DFT results

crystal; case; method; remark; result
amorphous Al2O3 with 7.2×10¹⁴ OH/cm²; "reaction O-H* + Mo(NtBu)2(NMe2)2 → O-Mo(NtBu)2(NMe2)* + HNMe2 (Mo(NtBu)2(NMe2)2 = bis(tert-butylimido)bis(dimethylamido)molybdenum) at a full inhibitor layer of (dimethylamino)trimethylsilane (bound by SiMe3(NMe2) + H* → SiC3H9* + C2H7N; 2.7 per nm²), 1.11 nm² supercell, gas pressure 10 Pa"; transition-state theory on optB88-vdW//r2SCAN+rVV10; "not checked against measurements; crowded by its periodic images; one patch of a glass that a learned potential made; the slab has a lower form; with estimated vibrations"; "log10 of the site-normalized net reaction rate in s⁻¹ at 150 °C, with competing channels neglected -25.5; log10 of the site-normalized net reaction rate in s⁻¹ at 250 °C, with competing channels neglected -21.7; log10 of the site-normalized net reaction rate in s⁻¹ at 350 °C, with competing channels neglected -19.2"
methylated amorphous SiO2 as a model for SiOCH, with 2.8 Si–CH3 nm⁻² and 1.4 OH nm⁻²; reaction HCOOH → O2CH* + H* (by O-H scission, opening one of the surface's Si-O bonds), 1.45 nm² supercell, gas pressure 10 Pa; transition-state theory on optB88-vdW//r2SCAN+rVV10; "r2SCAN+rVV10 missed its lab check on sticking probabilities; one patch of a glass that a learned potential made; the product can fall back, so it assumes a further step that takes 1 s; the slab may have a lower form; with estimated vibrations"; "log10 of the site-normalized net reaction rate in s⁻¹ at 150 °C, with competing channels neglected -16.8; log10 of the site-normalized net reaction rate in s⁻¹ at 250 °C, with competing channels neglected -16.3; log10 of the site-normalized net reaction rate in s⁻¹ at 350 °C, with competing channels neglected -16.0; log10 of the site-normalized net reaction rate in s⁻¹ at 450 °C, with competing channels neglected -15.8"
a-Si3N4 with 4.3 NH2/nm² and 4.3 NH/nm²; "reaction [C5H9O2]* + Ru(EtCp)2 → EtCp* + [C5H9O2]Ru(EtCp) (Ru(EtCp)2 = bis(ethylcyclopentadienyl)ruthenium) at a full inhibitor layer of pivalic acid (bound by tBuCOOH + NH2* → C5H9O2* + NH3; 3.4 per nm²), 1.16 nm² supercell, gas pressure 10 Pa"; transition-state theory on optB88-vdW//r2SCAN+rVV10; "not checked against measurements; from a constrained structure, not a true saddle; its edge-sharing tetrahedra may be unusually reactive; one patch of a glass that a learned potential made; other bonds change too; the final products' energy is unknown; the slab has a lower form; with estimated vibrations"; "log10 of the site-normalized net reaction rate in s⁻¹ at 150 °C, with competing channels neglected -101.1; log10 of the site-normalized net reaction rate in s⁻¹ at 250 °C, with competing channels neglected -82.0; log10 of the site-normalized net reaction rate in s⁻¹ at 350 °C, with competing channels neglected -69.1"
bare Ru(0001); "reaction HfCp(OMe)3 → C8H13HfO3* + H* (by C-H scission; HfCp(OMe)3 = (cyclopentadienyl)trimethoxohafnium) at a full inhibitor layer of bis(dimethylamino)dimethylsilane (bound by SiMe2(NMe2)2 → SiC6H17N2* + ½ H2; 1.9 per nm²), 1.57 nm² cell, gas at 10 Pa"; transition-state theory on rev-vdW-DF2//r2SCAN+rVV10; "not checked against measurements; an unconfirmed saddle; assumes that the H is carried off; with estimated vibrations"; "log10 of the site-normalized net reaction rate in s⁻¹ at 150 °C, with competing channels neglected -11.0; log10 of the site-normalized net reaction rate in s⁻¹ at 250 °C, with competing channels neglected -10.1; log10 of the site-normalized net reaction rate in s⁻¹ at 350 °C, with competing channels neglected -9.4"
bare Cu(111); reaction Et2S → C2H5S* + C2H5* (Et2S = diethyl sulfide), 0.88 nm² cell, gas at 10 Pa; transition-state theory on rev-vdW-DF2//r2SCAN+rVV10; "this method missed its lab check on sticking probabilities; a structure isn't fully relaxed; the product can fall back, so it assumes a further step that takes 1 s; with estimated vibrations"; "log10 of the site-normalized net reaction rate in s⁻¹ at 150 °C, with competing channels neglected -4.9; log10 of the site-normalized net reaction rate in s⁻¹ at 250 °C, with competing channels neglected -5.8; log10 of the site-normalized net reaction rate in s⁻¹ at 350 °C, with competing channels neglected -6.9; log10 of the site-normalized net reaction rate in s⁻¹ at 450 °C, with competing channels neglected -7.7"
amorphous HfO2 with 6.7×10¹⁴ OH/cm²; reaction imidazole → N2C3H3* + H* (by N-H scission), 1.19 nm² supercell, gas pressure 10 Pa; transition-state theory on HSE06-D3(BJ)//r2SCAN+rVV10; "r2SCAN+rVV10 missed its lab check on sticking probabilities; one patch of a glass that a learned potential made; the product can fall back, so it assumes a further step that takes 1 s; with estimated vibrations"; "log10 of the site-normalized net reaction rate in s⁻¹ at 150 °C, with competing channels neglected -6.3; log10 of the site-normalized net reaction rate in s⁻¹ at 250 °C, with competing channels neglected -5.3; log10 of the site-normalized net reaction rate in s⁻¹ at 350 °C, with competing channels neglected -5.9; log10 of the site-normalized net reaction rate in s⁻¹ at 450 °C, with competing channels neglected -7.0"
clean (110) facet of W; "reaction Ru(EtCp)2 → C14H17Ru* + H* (by C-H scission; Ru(EtCp)2 = bis(ethylcyclopentadienyl)ruthenium) at a full inhibitor layer of ethanol (bound by EtOH → C2H5O* + ½ H2; 6.7 per nm²), less one molecule per cell,, 1.48 nm² supercell, gas pressure 10 Pa"; transition-state theory on rev-vdW-DF2//r2SCAN+rVV10; "not checked against measurements; assumes that the H is carried off; the reference layer relaxed to a lower form; with estimated vibrations"; "log10 of the site-normalized net reaction rate in s⁻¹ at 150 °C, with competing channels neglected -11.7; log10 of the site-normalized net reaction rate in s⁻¹ at 250 °C, with competing channels neglected -9.8; log10 of the site-normalized net reaction rate in s⁻¹ at 350 °C, with competing channels neglected -8.5"
amorphous MoO3 surface bearing 4.1 OH groups per square nanometer, a model of the native oxide on Mo metal; reaction O-H* + HfCl4 → O-HfCl3* + HCl, 1.46 nm² supercell, gas pressure 10 Pa; transition-state theory on ωB97M-V//r2SCAN+rVV10; "r2SCAN+rVV10 missed its lab check on sticking probabilities; one patch of a glass that a learned potential made"; "log10 of the site-normalized net reaction rate in s⁻¹ at 150 °C, with competing channels neglected 4.0; log10 of the site-normalized net reaction rate in s⁻¹ at 250 °C, with competing channels neglected 3.5; log10 of the site-normalized net reaction rate in s⁻¹ at 350 °C, with competing channels neglected 2.9; log10 of the site-normalized net reaction rate in s⁻¹ at 450 °C, with competing channels neglected 2.5"
clean TiN(100) surface; "reaction BuNH2 → C4H10N* + H* (by C-H scission, with the H going to the surface's N; BuNH2 = butylamine), 1.16 nm² supercell, gas pressure 10 Pa"; transition-state theory on optB88-vdW//r2SCAN+rVV10; "r2SCAN+rVV10 missed its lab check on sticking probabilities; the product can fall back, so it assumes a further step that takes 1 s; with estimated vibrations"; "log10 of the site-normalized net reaction rate in s⁻¹ at 150 °C, with competing channels neglected -15.0; log10 of the site-normalized net reaction rate in s⁻¹ at 250 °C, with competing channels neglected -13.8; log10 of the site-normalized net reaction rate in s⁻¹ at 350 °C, with competing channels neglected -13.8; log10 of the site-normalized net reaction rate in s⁻¹ at 450 °C, with competing channels neglected -13.8"
W native oxide, modeled as a-WO3 with 4.1 OH/nm²; reaction Hf(MeCp)2Me(OMe) → Hf(MeCp)2(OMe)* + Me* (Hf(MeCp)2Me(OMe) = methoxo(methyl)bis(methylcyclopentadienyl)hafnium), 1.46 nm² supercell, gas pressure 10 Pa; transition-state theory on r2SCAN+rVV10; "this method missed its lab check on sticking probabilities; a lower path may exist; one patch of a glass that a learned potential made; with estimated vibrations"; "log10 of the site-normalized net reaction rate in s⁻¹ at 150 °C, with competing channels neglected -5.4; log10 of the site-normalized net reaction rate in s⁻¹ at 250 °C, with competing channels neglected -5.2; log10 of the site-normalized net reaction rate in s⁻¹ at 350 °C, with competing channels neglected -5.0; log10 of the site-normalized net reaction rate in s⁻¹ at 450 °C, with competing channels neglected -5.0"
amorphous TiO2 with 4.1×10¹⁴ OH/cm²; "reaction [C4H10O3P]H* + HfCl4 → [C4H10O3P]HfCl3* + HCl at a full inhibitor layer of butylphosphonic acid (bound by BuPO3H2 + OH* → PC4H10O3* + H2O; 3.4 per nm²), 1.46 nm² supercell, gas pressure 10 Pa"; transition-state theory on ωB97M-V//r2SCAN+rVV10; "not checked against measurements; an unconfirmed saddle; one patch of a glass that a learned potential made; with estimated vibrations"; "log10 of the site-normalized net reaction rate in s⁻¹ at 150 °C, with competing channels neglected 1.9; log10 of the site-normalized net reaction rate in s⁻¹ at 250 °C, with competing channels neglected 3.8; log10 of the site-normalized net reaction rate in s⁻¹ at 350 °C, with competing channels neglected 4.1"
clean (110) facet of Mo; "reaction AlEt3 → C6H14Al* + H* (by C-H scission; AlEt3 = triethylaluminium) at a full inhibitor layer of butanethiol (bound by BuSH → C4H9S* + ½ H2; 5.9 per nm²), 1.54 nm² supercell, gas pressure 10 Pa"; transition-state theory on optB88-vdW//r2SCAN+rVV10; "not checked against measurements; a structure isn't fully relaxed; from a constrained structure, not a true saddle; the final products' energy is unknown; the inhibitors move aside, over an unknown barrier; with estimated vibrations"; "log10 of the site-normalized net reaction rate in s⁻¹ at 150 °C, with competing channels neglected -33.1; log10 of the site-normalized net reaction rate in s⁻¹ at 250 °C, with competing channels neglected -27.3; log10 of the site-normalized net reaction rate in s⁻¹ at 350 °C, with competing channels neglected -23.4"
hydroxylated monoclinic ZrO2(-111), with 4.5 bridging OH per nm²; reaction butanal → C4H8O* (in which its C bonds to the surface's O), 1.33 nm² cell, gas at 10 Pa; transition-state theory on HSE06-D3(BJ)//r2SCAN+rVV10; "r2SCAN+rVV10 missed its lab check on sticking probabilities; a higher saddle may lie on the way; includes a rearrangement of the surface; no saddle was found; the product can fall back, so it assumes a further step that takes 1 s"; "log10 of the site-normalized net reaction rate in s⁻¹ at 150 °C, with competing channels neglected 2.2; log10 of the site-normalized net reaction rate in s⁻¹ at 250 °C, with competing channels neglected -1.0; log10 of the site-normalized net reaction rate in s⁻¹ at 350 °C, with competing channels neglected -3.2; log10 of the site-normalized net reaction rate in s⁻¹ at 450 °C, with competing channels neglected -4.8"